Simulation summary

Q: What does r2SCAN+rVV10 give for Ba$_{8}$Rh$_{3}$Au (space group R$\bar{3}$m)?
A: The elastic shear modulus is 6.3 GPa, the E-modulus is 16.2 GPa, the Poisson coefficient is 0.29, the mass per unit volume is 5.24 g/cc, the B is 11.0 GPa and the universal anisotropy index (5G_V/G$_{R}$ + K$_{V}$/K$_{R}$ − 6) is 1.6.

Q: What does r2SCAN+U give for La2MnFeO6 (space group C2/m)?
A: The B/G is 2.31, the speed of longitudinal sound waves is 6.27 km s⁻¹, the shear wave velocity is 3.29 km s⁻¹, the average sound velocity is 3.68 km s⁻¹, the Debye temp. is 475 K and the theoretical minimum κ$_{L}$ is 1.3 W m-1 K-1.